Simulation summary

At the DFT (PBE) level, a PdNiGeSi(100) slab [Pmn2₁, orthorhombic] (10.1 Å film) shows a surface energy of 1.26 J/m².

At the DFT (PBEsol) level, the (110) surface of zinc-blende GaP [F-43m] (3.8 Å film) shows a surface energy of 0.70 J/m². When the (110) surface of GaP (F-43m) is measured, the surface energy is 1.5 J/m² (single crystal, (110) face, indentation bend fracture).

At the SevenNet-0+D3(BJ) (machine-learned potential) level, an InGaO₃(0001) slab [R3̄, rhombohedral] (18.8 Å film) shows a surface energy of 1.33 J/m².

At the PET-OMat-S (machine-learned potential) level, a BaMg₂Sb₂(101̄1) slab [P3̄m1, trigonal] (7.4 Å film) shows a surface energy of 0.58 J/m².

According to DFT-LDA, the (010) surface of HfO2 [P21212] (7.7 Å film) (remark: doubtful: it includes the strain energy of another functional's geometry) has a surface energy of 3.01 J/m².

According to DFT (PBEsol), the (101) surface of Gd2BiO2 [I4/mmm] (11.2 Å film) has a surface energy of 0.92 J/m².

According to SCC-DFTB (tight binding), the (0001) surface of 4H-Ag [P63/mmc] (7.3 Å film) has a surface energy of 1.08 J/m². In experiments on Ag (phase not stated), the mean surface energy is 1.12 J/m² (at melting point).

According to DFT (PBE), the (101) surface of L10 NiFe [P4/mmm] (8.2 Å film) has a surface energy of 2.14 J/m².